Computed values

Compound & Symmetry & System & Functional & Remark & Result \\
\hline
HfTiNiSi3 & Amm2 & (010) surface, 3.7 Å film & PBEsol+SOC & - & electronic DOS in a window of about ±0.2 eV centered on the Fermi energy 0.774 states/eV per atom; maximum local spin moment 0.854 μB; magnitude of the largest atomic orbital magnetic moment 0.019 μB \\
U2PN2 & P-3m1 & (10-11) surface, 5.8 Å film & DFT-PBEsol & doubtful: the average over energy may be far from the value at the Fermi level itself, and can even change the other way & electronic DOS in a window of about ±0.2 eV centered on the Fermi energy 1.700 states/eV per atom \\